DFT results

Q: What does r²SCAN give for orthorhombic CuDyS2 (space group Pnma)?
A: The copper electric field gradient (Vzz) is -2.98 ×10²¹ V/m², the Cu-site field-gradient asymmetry parameter is 0.01, the absolute value of the nuclear quadrupole coupling constant of copper is 15.9 MHz and the highest zero-field quadrupole resonance frequency of the Cu nuclei is 7.93 MHz.

Q: What does r2SCAN+rVV10 give for rhombohedral BiCaISr (space group R-3m)?
A: The Bi 6s electron count per atom (filled states) is 1.8, the centre of gravity of the occupied Bi 6s states with respect to the top of the valence band is -9.23 eV, the Bi 6p electron count per atom (filled states) is 5.0, the centre of gravity of the occupied Bi 6p states with respect to the top of the valence band is -0.55 eV, the I 5p electron count per atom (filled states) is 5.7 and the centre of gravity of the occupied I 5p states with respect to the top of the valence band is -2.54 eV.

Q: What does r²SCAN give for orthorhombic AlCuGa2Ir2Zr3 (space group Amm2)?
A: The density of electronic states at εF is 0.21 per eV per atom.

Task: estimate the r²SCAN result for orthorhombic CaSc2Se3 (space group Immm).
Answer: reflectance at a wavelength of 450 nm 12 %, reflectance at a wavelength of 550 nm 7 %, reflectance at a wavelength of 633 nm 24 % and reflectance at a wavelength of 650 nm 29 %